{"formula": "O vacancy (V_O) in an MIM stack of amorphous HfO2 with TiN(111) electrodes, 5.2 more O atoms/nm²", "case": "site coordinated to 1 Hf and 3 Ti, 1.3 Å from the electrode's surface plane at interface 1, 8.6×10¹³ cm⁻²", "xc": "PBEsol", "remark": "one site in one model; the defect moves or rebonds away from this site", "Bader electrons gained by the electrode from the defect": 1.27}
{"formula": "interstitial N in a stack of orthorhombic Hf0.5Zr0.5O2 between TiN(111) electrodes", "case": "1.4 Å from the outermost atomic plane of the electrode at interface 1, 6.3×10¹³ cm⁻²", "xc": "HSE06", "remark": "one site in one model; run without spin", "Bader electrons gained by the electrode from the defect": -0.96, "Bader effective charge of the N atom (negative = electrons gained) [e]": -1.86}